Computed values

Ni15RhGe4 (space group P4/mmm) was studied in r²SCAN, where its states at the Fermi level per eV per atom of its element (Ni 3d) equals 0.78, its states at the Fermi level per eV per atom of its element (Rh 4d) equals 0.85, its states at the Fermi level per eV per atom of its element (Ge 4s) equals 0.025 and its states at the Fermi level per eV per atom of its element (Ge 4p) equals 0.13. LaRh2GaSn (space group P4/nmm) was studied in r²SCAN, where its states at the Fermi level per eV per atom of its element (Sn 5p) equals 0.44.